[r²SCAN] ZrTi12Sn3 [Pmmm]: first-neighbor distance r(Ti–Ti) = 2.57 Å, Ti–Sn nearest-neighbor distance = 2.91 Å, Zr–Ti nearest-neighbor distance = 2.92 Å
[r2SCAN+rVV10 shifted to the HSE06 gap] C30H22F10N2O4 [P-1]: refractive index n at 23° from [100] (λ = 589 nm) = 1.47, refractive index at 37° from [001] at a wavelength of 589 nm = 1.87, n (λ = 589 nm, E at 46° to b) = 2.00
[HSE] Cr3O14P4Sr [P21/c]: calculated electronic band gap = 3.9 eV
[r²SCAN] B2In3O12Ta3 [P-62m]: energy spacing of the two uppermost valence bands = 0.41 eV
[r²SCAN] O12P2SeZr2 [Cc]: electron effective mass mn* (density of states) = 2.2 m_e, effective density of states in the conduction band at 300 K = 8.3e+19 cm^-3, splitting between the lowest and second-lowest conduction bands = 0.20 eV, mh = 6.3 m_e, mdh* = 6.9 m_e, effective DOS Nv (T = 300 K) = 4.5e+20 cm^-3
[r²SCAN] Sr3Cd8Ge4 [I4/mmm]: formation energy per atom = -0.4 eV per atom
[r²SCAN] MgNTi3 [Pm-3m]: reflectance dip wavelength = 450 nm, R_min at the reflectivity dip = 44 %
[r2SCAN+rVV10] simple cubic Bi [Pm-3m]: bulk modulus B0 = 54 GPa; vs measured: Bi (R-3m): bulk modulus 31.3 GPa (293 K)
[r²SCAN] hexagonal gadolinia [P-3m1]: VB1–VB2 splitting in the spin channel of the VBM = 0.13 eV
[r²SCAN] C3Ge2N3Zr8 [P-3m1]: Zr–C nearest-neighbor distance = 2.26 Å, Zr–N nearest-neighbor distance = 2.28 Å, Zr–Ge nearest-neighbor distance = 2.87 Å
[r²SCAN] Zr2TiPt9 [P4/mmm]: Re εr at 633 nm wavelength = 20, imaginary permittivity ε″ at 633 nm = 37
[r2SCAN+rVV10] Cl6CsInZn2 [C2/c]: formation energy per atom = -1.5 eV per atom